First-principles data

compound & space group & theory & electron effective mass [m0] \\
\hline
Sr3HfTi2O9 & P-3m1 & r2SCAN & 0.77 \\
C5H12ClN & P21/c, No. 14 & r2SCAN+rVV10 & 3.90 \\